Simulation summary

Calculations on triclinic Ti₃BrCl₇ (#1) with r2SCAN+U+rVV10 yield an effective density of states in the valence band at 300 K of 1.5e+21 per cm³ and a splitting between the top valence band and the next same-spin band of 0.15 eV.
Calculations on dhcp La (P63/mmc) with r2SCAN meta-GGA yield a free-carrier plasma frequency of 3.86 eV, a square root of the mean-square Fermi velocity of 3.56 ×10⁵ m/s, a ρ0 × λ of 13.0 ×10⁻¹⁶ Ω m², a lowest plasma frequency ωp of 3.59 eV, a maximum plasma frequency of 4.34 eV and a ρ0λ along the best axis of 11.7 ×10⁻¹⁶ Ω m².
Calculations on Zr3GaN (Cmcm) with r2SCAN meta-GGA yield a magnitude of the N quadrupole coupling constant of 0.247 MHz and a position of the highest-frequency peak in the nitrogen NQR spectrum of 0.232 MHz.
Calculations on trigonal KLiCeBr₆ (potassium lithium cerium bromide) (#163) with r2SCAN+rVV10 yield a magnitude of the Br quadrupole coupling constant of 58.4 MHz and a position of the highest-frequency peak in the bromine NQR spectrum of 30.8 MHz.
With r2SCAN meta-GGA, we obtain for monoclinic Li₅GaGe₂O₈ (#4) a calculated VBM–CBM gap of 3.85 eV.
Calculations on rhombohedral TlTcF₆ (thallium technetium fluoride) (#166) with r2SCAN meta-GGA yield a magnetization of 0.18 T.
With r2SCAN meta-GGA, we obtain for orthorhombic Zr₄PtC₂ (zirconium platinum carbide) (#63) a G of 99.1 GPa, a Young's modulus (Y) of 251 GPa, a transverse contraction ratio of 0.27, a density of 8.41 g/cm³, a B of 179 GPa and a universal anisotropy of 0.08.
With r2SCAN meta-GGA, we obtain for triclinic Li₆ReO₆ (lithium rhenium oxide) (#2) an effective mass of conduction electrons along a direction inclined 19° to the reciprocal lattice vector a* of 2.6 m0, a me* at 3° from [011] of 4.4 m0 and a me* at 16° from [11̄1] of 9.1 m0.
Calculations on tetragonal Co-Ni-Zn compound CoNi₄Zn₅ (#123) with r2SCAN meta-GGA yield a free-carrier plasma frequency of 5.44 eV, a square root of the mean-square Fermi velocity of 6.60 ×10⁵ m/s, a ρ0 × λ of 12.0 ×10⁻¹⁶ Ω m², a lowest plasma frequency ωp of 5.19 eV, a maximum plasma frequency of 5.90 eV and a ρ0λ along the best axis of 11.5 ×10⁻¹⁶ Ω m².
With r2SCAN meta-GGA, we obtain for PtRuO4 (P21/c) a splitting between the top valence band and the next same-spin band of 0.00 eV.
With r2SCAN+U+rVV10, we obtain for monoclinic V₂O₃(OH)₂ (#12) a C11 of 194 GPa, a C12 of 105 GPa, a C13 of 57.4 GPa, a C22 of 261 GPa, a C23 of 23.1 GPa and a C33 of 147 GPa.
Calculations on trigonal TlBiNiCl₆ (thallium bismuth nickel chloride) (#149) with HSE06 hybrid DFT yield a calculated Eg^dir of 3.69 eV and a calculated band gap in the presence of spin-orbit coupling of 3.46 eV.
With r2SCAN+rVV10, we obtain for tetragonal Ag₆TaVSe₈ (silver tantalum vanadium selenide) (#115) an atomic volume of 28.6 Å³/atom.
Calculations on monoclinic In₂TiTa₂Se₆ (indium titanium tantalum selenide) (#12) with r2SCAN+rVV10 yield a magnitude of the Ti quadrupole coupling constant of 11.0 MHz, a position of the highest-frequency peak in the titanium NQR spectrum of 2.16 MHz, a Vzz at the Ta nucleus of 9.48 ×10²¹ V/m², a Ta quadrupolar asymmetry parameter ηQ of 0.62, a magnitude of the Ta quadrupole coupling constant of 726 MHz and a position of the highest-frequency peak in the tantalum NQR spectrum of 149 MHz.
With r2SCAN+rVV10, we obtain for Rb3CeAc2Se6 (C2/m) an effective mass of electrons of 25.00 m0.
With r2SCAN+rVV10, we obtain for C16H11AgF2N3O2P (P-1) a C11 of 18.0 GPa, a C12 of 6.4 GPa, a C13 of 30.9 GPa, a C22 of 23.0 GPa, a C23 of 19.5 GPa and a C33 of 134 GPa.